Within dielectric-dependent r2SCAN hybrid on r2SCAN geometries, tellurium replacing germanium at the Shockley partial of 90° character in Ge (Fd-3m) (Burgers vector 1/6⟨112⟩, line along ⟨110⟩, glide plane (111), core structure: glide set, with the double-period reconstruction, one defect per 16.1 Å of line) (remark: the same calculation in r2SCAN missed its lab check in Si; an electronic state is unsure) is found to have a binding energy to the dislocation (positive if they attract, Fermi level at mid-gap, charge +1 at the core and +2 in the bulk) of 0.80 eV.